Calculated properties

## monoclinic La3BiO3 (space group C2/m, no. 12), hafnium-on-lanthanum substitution (site 1 of 3), 1 of 18 replaced
r2SCAN results
cell length a: 13.88 Å
lattice constant b: 4.149 Å
c: 12.32 Å
average distance from the impurity site to the 4 nearest atoms: 2.067 Å
ΔV_atom/V_atom: -1.571 %

## stannite Cu2HgSiTe4, indium-on-silicon substitution, 1 of 5 replaced
r2SCAN results
cell length a: 6.156 Å
c: 11.98 Å
average distance from the impurity site to the 4 nearest atoms: 2.781 Å
ΔV_atom/V_atom: 1.335 %

## Sr3Cu2Zn2Sb4 (space group P-3m1), Cd substituting for Cu, 1 in 8
r2SCAN results
cell length a: 4.552 Å
c: 16.48 Å
average distance from the impurity site to the 3 nearest atoms: 2.770 Å
ΔV_atom/V_atom: 1.146 %

## BaAuSbTe3 (space group P21/m)
r2SCAN results
cell length a: 9.282 Å
lattice constant b: 4.511 Å
c: 9.940 Å

## LaY4Al2, (11-20) film, about 8 Å thick (on the ordered crystal's own axes)
PBEsol results
cell length a: 8.348 Å
lattice constant b: 9.198 Å
average nearest-neighbor distance: 3.064 Å
height difference Δz between the highest and lowest atoms: 5.662 Å

## triclinic K2PbSSe (space group P-1, no. 2)
HSE06 results
cell length a: 4.365 Å
lattice constant b: 9.123 Å
c: 9.588 Å

## tetragonal MgTl2SiSe4 (space group I-42m, no. 121)
r2SCAN results
cell length a: 8.130 Å
c: 6.539 Å

## Ag2ZnSiO4 (space group I-4), Sb substituting for Si, 1 in 4
r2SCAN results
cell length a: 5.044 Å
c: 8.465 Å
average distance from the impurity site to the 4 nearest atoms: 1.921 Å
ΔV_atom/V_atom: 4.016 %

## cubic perovskite strontium ferrate(IV) (space group Pm-3m, no. 221), scandium-on-strontium substitution, 1 of 7 replaced
PBEsol results
cell length a: 3.775 Å
ΔV_atom/V_atom: -0.633 %

## tetragonal Ca2LaIn9 (space group P4/mmm, no. 123)
r2SCAN results
cell length a: 4.721 Å
c: 14.06 Å

## MgTeMoO6, sheet
r2SCAN results
cell length a: 5.002 Å
lattice constant b: 5.299 Å
height difference Δz between the highest and lowest atoms: 7.585 Å

## nickel(IV) oxide, sheet
r2SCAN results
cell length a: 2.773 Å
height difference Δz between the highest and lowest atoms: 1.881 Å

## tetragonal MgLa2N2 (space group I4/mmm, no. 139), manganese-on-magnesium substitution, 1 of 5 replaced
r2SCAN results
cell length a: 3.781 Å
c: 13.40 Å
average distance from the impurity site to the 2 nearest atoms: 1.971 Å
ΔV_atom/V_atom: -1.750 %

## orthorhombic PtTe5 (space group Cmmm, no. 65), antimony-on-platinum substitution, 1 of 6 replaced
r2SCAN results
cell length a: 4.096 Å
lattice constant b: 15.06 Å
c: 6.150 Å
average distance from the impurity site to the 6 nearest atoms: 3.102 Å
ΔV_atom/V_atom: -0.137 %

## scheelite calcium wolframate, cadmium-on-calcium substitution, 1 of 8 replaced
HSE06 results
cell length a: 5.256 Å
c: 11.37 Å
average distance from the impurity site to the 8 nearest atoms: 2.448 Å
ΔV_atom/V_atom: -0.533 %

## L12 MnNi3, zinc-on-manganese substitution, 1 of 8 replaced
r2SCAN results
cell length a: 3.545 Å
average distance from the impurity site to the 12 nearest atoms: 2.503 Å
ΔV_atom/V_atom: -0.280 %